DFT results

At the ωB97X-D3(BJ) level, gaseous BCl2(iPr-amd)⁻ (doublet, anion of: dichloro(N,N'-diisopropylacetamidinato)borane) shows a smallest boron–chlorine internuclear separation (central atom to ligand) of 1.890 Å, a longest B–Cl distance from the central atom to a ligand of 1.921 Å, a smallest boron–nitrogen internuclear separation (central atom to ligand) of 1.508 Å, a longest B–N distance from the central atom to a ligand of 1.533 Å, a θ(Cl–B–Cl) of 106 degrees and a smallest chlorine–boron–nitrogen angle of 115 degrees.